* substrate-free HfO$_{2}$ film 8 cation layers thick, cut parallel to the (011) plane of the monoclinic P21/c crystal, at -3% biaxial strain, bare: one-shot HSE06 on r2SCAN+rVV10 orbitals and geometries (remark: this method missed its lab check; the k-mesh can miss a band edge) E$_{vac}$ − E$_{VBM}$(bulk) averaged over both surfaces 8.38 eV
* free-standing (110) slab of polar orthorhombic (Pca21) ZrO$_{2}$ with 8 cation layers, polar axis c, with 3 NH3 taken up on each face per 37 Å² cell: r2SCAN+rVV10 (remark: the same calculation in HSE06 missed its lab check; some molecules are loosely bound and turn easily; sensitive to the arrangement of H; the k-mesh can miss a band edge) E$_{vac}$ − E$_{VBM}$(bulk) averaged over both surfaces 5.44 eV
* free-standing (011) slab of polar orthorhombic (Pca21) Hf$_{0.5}$Zr$_{0.5}$O$_{2}$ with 8 cation layers, polar axis c, Hf and Zr in alternate planes, with 1 × (F⁻ added on the positive face and O replaced by F on the negative face) per 37 Å² cell: HSE06 on r2SCAN+rVV10 geometries (remark: not checked against measurements; the k-mesh can miss a band edge) ionisation potential at the positive polar surface 9.05 eV, VBM depth below the vacuum level of the negative polar face 6.85 eV, P+ surface electron affinity 3.94 eV, EA of the negatively polarized surface 1.73 eV, theoretical E$_{g}$ (counting any surface states) 5.12 eV
* (100)-oriented freestanding β-Ga$_{2}$O$_{3}$ (C2/m) film 6 cation layers thick, indexed on a 12.2 × 3.0 × 5.8 Å cell, 2×1 cell, with 2 × (O replaced by NH) on each face per 35 Å² cell: one-shot HSE06 on r2SCAN+rVV10 orbitals and geometries (remark: not checked against measurements; sensitive to the arrangement of H; the k-mesh can miss a band edge) average ionization potential of the two surfaces 6.01 eV, depth of the conduction band minimum below the vacuum level, averaged over both faces 2.41 eV, theoretical E$_{g}$ (counting any surface states) 3.60 eV
* unsupported (110) nanosheet of 10 cation layers taken from cubic rock-salt MgO (Fm-3m), at +2% biaxial strain, bare: one-shot HSE06 on r2SCAN+rVV10 orbitals and geometries (remark: this method missed its lab check; the k-mesh can miss a band edge) E$_{vac}$ − E$_{VBM}$(bulk) averaged over both surfaces 6.51 eV
* free-standing (01-11) film of 8 cation layers cut from hexagonal (P-3m1) La2O3, indexed on a 3.9 × 3.9 × 6.1 Å cell, bare: one-shot HSE06 on r2SCAN+rVV10 orbitals and geometries (remark: not checked against measurements; the k-mesh can miss a band edge) average ionization potential of the two surfaces 5.77 eV, depth of the conduction band minimum below the vacuum level, averaged over both faces 1.01 eV, theoretical E$_{g}$ (counting any surface states) 4.76 eV
* suspended 6-cation-layer-thick TiO$_{2}$ membrane cut parallel to the (112) plane of anatase (I41/amd), with 1 HF taken up on each face per 29 Å² cell: one-shot HSE06 on r2SCAN+rVV10 orbitals and geometries (remark: not checked against measurements; sensitive to the arrangement of H; the k-mesh can miss a band edge) average ionization potential of the two surfaces 8.96 eV